Computed values

copper antimony disulphide(001) surface in C2/c, monoclinic, film thickness 5.3 Å by MS-B86bl -> VBM depth below vacuum 4.53 eV; vs experimental value: CuSbS2 (phase not stated): ionisation energy = 4.98 eV (surface cleaned in vacuo, thermally treated, XPS)
ZrSnS4 in Pmc21, sheet, 2 layers by HISS -> VBM depth below vacuum 7.71 eV
lanthanum orthovanadate(001) surface in I41/a, tetragonal, film thickness 8.9 Å by HISS -> VBM depth below vacuum 8.48 eV
Cl6 Hg1 Pt1 in C2/m, monoclinic, free-standing 2D crystal, 3 layers thick by SCAN+rVV10 -> VBM depth below vacuum 7.00 eV
I1 Mg1 Sb1 Se2(010) surface in C2/m, monoclinic, film thickness 6.1 Å by HISS+SOC -> VBM depth below vacuum 5.73 eV
H1 Lu1 Te1(11-20) surface in P-6m2, hexagonal, film thickness 9.6 Å by HISS -> VBM depth below vacuum 5.50 eV
potassium chromite(11-20) surface in P63/mmc, hexagonal, film thickness 6.1 Å by HSEsol (remark: not the ground state) -> VBM depth below vacuum 2.87 eV
Al1 B1 In1 Sb3(010) surface in Cm, monoclinic, film thickness 8.3 Å by LDA -> VBM depth below vacuum 4.86 eV
Cl6 Cs2 Mn1 Tl1(110) surface in Fm-3m, cubic, film thickness 7.5 Å by r²SCAN -> VBM depth below vacuum 6.04 eV
Al2 O6 Pb1 Zr1(10-10) surface in P-3m1, trigonal, film thickness 11.9 Å by r²SCAN -> VBM depth below vacuum 5.08 eV
tungsten dioxydichloride in Cc, monoclinic, free-standing 2D crystal, 3 layers thick by r2SCAN+rVV10 -> VBM depth below vacuum 8.34 eV
C1 Ge4(110) surface in C2/m, monoclinic, film thickness 14.4 Å by BEEF-vdW -> VBM depth below vacuum 4.55 eV